| crystal | case | method | remark | result |
|---|---|---|---|---|
| atomic O adsorbed on Si-terminated NbSi2(10-12) precovered with 13.7 Si per nm² | 1.53 nm² cell | rev-vdW-DF2 | the layer has a lower arrangement that the search missed | net Bader charge on the adsorbate -1.61 e; work function change on adsorption 0.04 eV; highest harmonic wavenumber of the adsorbate 567 cm-1 |
| MoCl4 adsorbed on Si-terminated Mo3Si(110) precovered with 8.9 Si per nm² | 1.35 nm² cell | rev-vdW-DF2 | - | net Bader charge on the adsorbate -1.47 e; work function change on adsorption 0.30 eV; highest harmonic wavenumber of the adsorbate 309 cm-1 |
| incoming B atom adsorbed on Ir(211) with 14.6 F per nm² already on the surface | A = 1.09 nm² | rev-vdW-DF2 | the layer rearranges into a lower form than its reference; an adsorbed state may be short-lived; the layer has a lower arrangement that the search missed | net Bader charge on the adsorbate 0.41 e; work function change on adsorption 0.07 eV |
| CH₃O adsorbed on Rh(111) with an O precoverage of 11.9 nm⁻² | A = 1.01 nm² | rev-vdW-DF2 | - | net Bader charge on the adsorbate -0.27 e; work function change on adsorption -0.71 eV; highest harmonic wavenumber of the adsorbate 3021 cm-1 |
| Zr(MeCp)2 adsorbed on Al-terminated D023-ZrAl3(110) | - | rev-vdW-DF2 | - | net Bader charge on the adsorbate -0.06 e; work function change on adsorption (one adsorbate per 2.45 nm²) -0.42 eV; highest harmonic wavenumber of the adsorbate 3142 cm-1 |
| EtOH adsorbed on hydroxylated α-Al2O3(1-102), with 4.1 terminal OH and 4.1 bridging OH per nm² | associative (non-dissociative) adsorption at 0.82 nm⁻² | r2SCAN+rVV10 | - | net Bader charge on the adsorbate -0.05 e; vacuum level shift on adsorption -0.38 eV |
| Si(OEt)4 adsorbed on hydroxylated rutile SnO2(110), with 4.7 terminal OH and 4.7 bridging OH per nm² | coverage 0.78 per nm², intact | r2SCAN+rVV10 | - | net Bader charge on the adsorbate 0.04 e; vacuum level shift on adsorption -0.48 eV |
| O3 adsorbed on β-Si3N4(10-10) with 4.5 NH2 and 4.5 NH per nm² | coverage 0.76 per nm², intact | r2SCAN+rVV10 | the gap nearly closes, so it's sensitive to the cell and method; at best metastable, as a reacted form is lower in r2SCAN+rVV10 | net Bader charge on the adsorbate -0.58 e; vacuum level shift on adsorption 0.57 eV; magnitude of the adsorbate's Hirshfeld spin moment 0.62 μB |
| CH₃CNC(CH₂)CH₂ adsorbed on Al/Cu-terminated θ-CuAl₂(101) | - | rev-vdW-DF2 | - | net Bader charge on the adsorbate -1.71 e; work function change on adsorption (one adsorbate per 1.41 nm²) -0.53 eV; highest harmonic wavenumber of the adsorbate 3148 cm-1 |
| atomic N adsorbed on Ru(0001) precovered with 3.1 Me-amd per nm² | 1.59 nm² cell, Me-amd: N,N'-dimethylacetamidinate | rev-vdW-DF2 | - | net Bader charge on the adsorbate -0.91 e; work function change on adsorption 0.02 eV; highest harmonic wavenumber of the adsorbate 550 cm-1 |
| atomic Mo bound to the oxygen-modified Mo(321) surface (16.2 O adatoms per nm²) | A = 1.11 nm² | rev-vdW-DF2 | - | net Bader charge on the adsorbate 1.64 e; work function change on adsorption -1.29 eV; highest harmonic wavenumber of the adsorbate 330 cm-1 |
| CH2NCH2 adsorbed on Al/Cu-terminated η2-CuAl(001) (axes b < c < a) | - | rev-vdW-DF2 | - | net Bader charge on the adsorbate -1.46 e; work function change on adsorption (one adsorbate per 1.23 nm²) -0.08 eV; highest harmonic wavenumber of the adsorbate 3003 cm-1 |